## Sc5ZrN6 in C2/m
MACE-MPA-0 (machine-learned potential) results
Voigt–Reuss–Hill shear modulus: 167.1 GPa
Young's modulus (Voigt–Reuss–Hill average): 394.4 GPa
Voigt-Reuss-Hill Poisson ratio ν_VRH: 0.180
aggregate compressional wave velocity VP: 9.464 km s⁻¹
transverse elastic wave velocity in the polycrystal: 5.913 km s⁻¹
Debye temperature derived from elastic moduli: 857.2 K

## Mg3CdZn2Te6 in P1, triclinic, Sb_Te center (site 5 of 6), 1-in-24 replacement
DFT-HSE06 results
a: 4.455 angstrom
cell parameter along the b axis: 9.055 angstrom
lattice parameter c: 10.15 angstrom
average distance from the dopant site to its 4 nearest neighbors: 2.796 angstrom
ΔV_atom/V_atom: -0.009 %

## Ta2W2MoS10 in Cm, monoclinic
r2SCAN+D3(BJ) results
cell volume per atom: 18.4 Å3/atom

## Co2PdAl3 in P4/mmm, neutral Co vacancy, 24-atom cell, from the pure elements
DFT-r2SCAN results
defect formation energy: 1.35 eV